Computed values

Within r2SCAN meta-GGA, RuRh4Al5 [#123] (constrained to the RuCo4Al5 lattice) is found to have an electrical resistivity at 300 K of 3.7 micro-ohm cm.